Calculated properties

| Crystal | Space group | Theory | Computed band-gap energy [eV] |
|---|---|---|---|
| BiSeCl | R3m | HSE06+D3(BJ) | 1.96 |